Simulation summary

r²SCAN+rVV10 predicts that the band of the O-H stretch of weakly hydrogen-bonded OH bonded to Si (one mode per cell) at the reacting site before the step La-O-H* + Hf(NMe2)4 → La-O-Hf(NMe2)3* + HNMe2 (earlier: LaCp3 binds at O-H and loses Cp as CpH, then H2O replaces the grafted group's Cp with OH, releasing CpH (twice)) on Q³ α-cristobalite SiO₂(101) surface (4.9 SiOH nm⁻²) (1.6 nm² per periodic cell) (remark: such values missed their lab check in r2SCAN+rVV10; other bonds also changed, which the equation doesn't show) has a harmonic wavenumber of 3771 cm-1 and a harmonic wavenumber with D in place of H of 2747 cm-1.
r²SCAN+rVV10 gives the reaction 1/2 Br2(g) → Br(surface) on initially bare Mo(211), after adsorbing 16.5 Br per nm² (0.97 nm² cell) (remark: this method missed its lab check; a rebuilt layer, which a real surface needn't reach; r2SCAN+rVV10's magnetism here may be an artefact) a mean reaction energy (from zero up to this coverage) of -1.70 eV and a mean reaction energy (from 12.4 per nm² up to this coverage) of -0.44 eV.